Computed values

Task: estimate the r²SCAN result for orthorhombic V₄Pd [Fmmm].
Answer: heat of formation -0.09 eV per atom